Simulation summary

Compound  System  Theory  Remark  Result
SiI3N(C(CH3)(NCH(CH3)2))(CH(CH3)2)* → iPr-amd* + SiI3* on the Co/Si-terminated CoSi2(110) surface  iPr-amd: N,N'-diisopropylacetamidinate  r2SCAN+rVV10//rev-vdW-DF2  the same calculation in rev-vdW-DF2 missed its lab check; a lower, chelated state may have been missed  activation energy from the adsorbed reactant 1.29 eV
the reaction AlH(CH3)I* → AlHI* + CH3* on Al/Cu-terminated θ-CuAl2(101)  -  RPBE//rev-vdW-DF2  -  activation energy from the adsorbed reactant 0.66 eV; Ea,app (from the gas-phase reactant) -0.24 eV
Ni(CH3N(CH2)CH2CH2N(CH3)CH3)Cl2* → NiCl2* + CH3N(CH2)CH2CH2N(CH3)CH3* on the Al-terminated Ni2Al3(10-11) surface  -  RPBE//rev-vdW-DF2  -  activation energy from the adsorbed reactant 0.40 eV
the reaction Al(CH3)Cl2* → Al(CH3)Cl* + Cl* on Al-terminated NiAl(100)  -  rev-vdW-DF2  this method missed its lab check  activation energy from the adsorbed reactant 0.24 eV; Ea,app (from the gas-phase reactant) -2.33 eV